First-principles data

compound; symmetry; system; theory; remark; result
cubic TlCuCs2F6; #225; -; MACE-MPA-0 (machine-learned potential); -; atomic volume 18.4 Å3/atom
rhombohedral LuCsCl2Br2; #160; external pressure of 1 GPa; DFT-r2SCAN; -; relative volume change -3.657 %
trigonal ordered Si0.5Ge0.5; #164; -; DFT-PBEsol; -; lowest zone-center optical phonon frequency (negative if imaginary) 60.14 cm⁻¹
monoclinic CuPt3Co3; #8; -; EAM (force field); -; lowest zone-center optical phonon frequency (negative if imaginary) 65.18 cm⁻¹
tetragonal SnCdAg2Te4; #121; [001] axis strained uniaxially by +2%; DFT-r2SCAN; -; atomic volume 34.1 Å3/atom
Ca4HfZr3S12; Pm; -; DFT-r2SCAN; -; E_form -2.04 eV per atom
tetragonal RhCaC; #131; -; DFT-r2SCAN; doubtful; "reflectivity R(λ = 589 nm) 64.91 %; refractive index n (λ = 589 nm) 1.444; k at 589 nm 3.238"
W9Nb2; C2/m; -; DFT-r2SCAN; -; N(E) within ~0.4 eV of EF 0.379 states/eV per atom
Ba8Sn3GeP8; P1; -2.4% biaxial strain in the (001) plane; DFT-r2SCAN; -; "harmonic mean of the directional hole effective masses 0.612 m_0; strain energy per atom 9.690 meV/atom; avg. in-plane stress (+ = tension) -2.050 GPa"
BaSrCaPbSe4; P1; -; PET-MAD-S 1.6+D3(BJ) (machine-learned potential); -; bulk modulus 48 GPa
tetragonal FeMoTi6; #139; -; DFT-PBEsol; -; E_form -0.09 eV per atom
orthorhombic Sn2PbBaO6; #38; ε_biax = +1% in the (001) plane; PET-OMat-S (machine-learned potential); -; atomic volume 14.7 Å3/atom
monoclinic C10H10F6ClN2P; #12; -; PET-OMAD-S+D3(BJ) (machine-learned potential); -; atomic volume 11.2 Å3/atom
o-Ni4B3; -; external pressure of 3 GPa; DFT-r2SCAN; -; "maximum first-shell Ni–neighbour separation r_max 2.598 Å; relative volume change -1.051 %"
orthorhombic PbCo2La2Ge3Si2; #46; -; vdW-DF-cx; doubtful: it includes the strain energy of another functional's geometry; energy difference ΔE with respect to the C2 ordered configuration -4.986 meV/atom
orthorhombic strontium indate; #40; ε_biax = -0.75% in the (001) plane; PET-OMAD-S+D3(BJ) (machine-learned potential); -; "strain energy per atom 0.685 meV/atom; avg. in-plane stress (+ = tension) -0.918 GPa"
orthorhombic Al5FePdSr; #44; -; DFT (LDA); -; "N(E) within ~0.2 eV of EF 0.651 states/eV per atom; spin polarisation near the Fermi level -12.25 %; largest atomic spin magnetic moment 0.554 μB"
Ba3HfMn2O9; P-3m1; +4.5% shear strain between [0001] and [11-20]; DD-r2SCANH; -; magnetic moment 0.00 μ_B/atom
AgAuCu3In; P3m1; -; DFT-PBEsol; -; atomic volume 14.7 Å3/atom
MoPtPdCu; F-43m; -; PET-OMat-S (machine-learned potential); -; atomic volume 14.9 Å3/atom
Ni10AlGaAs2; I4/mmm; -; DFT-r2SCAN; -; calculated electronic band gap 0.00 eV
1T-Lu2CCl2; P-3m1; -; r2SCAN+D3(BJ); -; conduction-band effective mass 0.44 m_0
rhombohedral TaHfVTe6; #146; -; rev-vdW-DF2; -; "mass density 7.933 g cm⁻³; average nearest-neighbor distance 2.772 Å; lattice parameter a 6.514 Å; lattice parameter c 20.09 Å; ⟨d⟩ from the Te site to its 3 NNs 2.803 Å"
tetragonal Ag2BaAs2; #139; external pressure of 4 GPa; TM; -; calculated electronic band gap 0.00 eV